DFT results

Cs2In4O7 (P-31m) / r2SCAN meta-GGA / formation energy -1.7 eV per atom
LiZnGe (P-6m2) / r2SCAN meta-GGA / formation energy -0.3 eV per atom